Computed values

PBEsol predicts that a neutral Te vacancy (site 2 of 3) in Mg2Zn2STe3 (Pm) (32-atom cell, from the pure elements) has a defect formation enthalpy ΔHf of 2.9 eV.
PBEsol gives scandium at the hafnium position (ScHf) in HfMoFe4 (F-43m) (1 of 4 replaced) an average DOS within approximately ±0.4 eV of the Fermi level of 1.385 states/eV per atom, a spin polarization ratio near the Fermi energy of -2.74 % and a largest atomic spin magnetic moment of 1.251 Bohr magnetons.
LDA gives a thin (100)-oriented layer of Mn3Ga2Al2 (roughly 8 angstroms thick, using the ordered phase's crystallographic axes, outermost aluminum atoms replaced by tin) an average DOS within approximately ±0.2 eV of the Fermi level of 0.609 states/eV per atom, a spin polarization ratio near the Fermi energy of -15.08 % and a largest atomic spin magnetic moment of 3.289 Bohr magnetons.
r²SCAN+D3(BJ) gives a neutral hafnium interstitial (Hf_i) in Hf2ZrS4Se2 (P3m1) (pure-element reservoirs, 36-atom supercell) a defect formation enthalpy ΔHf of -1.6 eV.